{"formula": "AlF₄Rb", "sg": "P4/mmm", "xc": "DFT (r2SCAN)", "density ρ [g/cm3]": 3.73, "cohesion energy [eV/atom]": 4.96}
{"formula": "ordered Cs₀.₅Na₂.₅As", "sg": "P3m1", "xc": "r2SCAN+rVV10", "density ρ [g/cm3]": 2.76, "energy relative to the most stable decomposition products [meV atom⁻¹]": 36, "cohesion energy [eV/atom]": 2.07}
{"formula": "Cl", "sg": "Cmce", "case": "no spin", "xc": "r2SCAN+U", "density ρ [g/cm3]": 2.11, "observed": "Cl2 (orthorhombic, Cmce): density = 2030 kg/m³"}
{"formula": "GaW₄", "sg": "R3̄m", "xc": "DFT (r2SCAN)", "density ρ [g/cm3]": 17.11, "energy relative to the most stable decomposition products [meV atom⁻¹]": 130, "cohesion energy [eV/atom]": 6.83, "total DOS at the Fermi energy [per eV per atom]": 0.43}
{"formula": "Li4La3Sn4", "sg": "Immm", "xc": "DFT (r2SCAN)", "density ρ [g/cm3]": 5.50, "cohesion energy [eV/atom]": 3.60, "total DOS at the Fermi energy [per eV per atom]": 0.262}
{"formula": "Br₂IV", "sg": "P1̄", "xc": "r2SCAN+U+rVV10", "density ρ [g/cm3]": 4.49}
{"formula": "Ga₈Pd₃U₃", "sg": "C2/m", "xc": "DFT (r2SCAN)", "density ρ [g/cm3]": 10.18, "energy relative to the most stable decomposition products [meV atom⁻¹]": 28, "cohesion energy [eV/atom]": 4.18, "total DOS at the Fermi energy [per eV per atom]": 0.50}
{"formula": "Au₇IP₁₀", "sg": "P6̄2m", "xc": "DFT (r2SCAN)", "density ρ [g/cm3]": 7.96, "energy relative to the most stable decomposition products [meV atom⁻¹]": 15, "cohesion energy [eV/atom]": 3.46}